Computed values

tetragonal Li7O2Cl3 (I4/mmm, no. 139), P = 6 GPa; DFT (r2SCAN); volumetric change -9.463 %
rhombohedral Co2NiCu3Sn6 (R-3, no. 148), P = 4 GPa; DFT (r2SCAN); volumetric change -3.309 %
SrMgZnGa2 (I-4m2), at 3 GPa; DFT (r2SCAN); volumetric change -5.118 %
tetragonal RbMg4Sb3 (P4/mmm, no. 123), P = 2 GPa; hybrid DFT (HSE06); volumetric change -7.293 %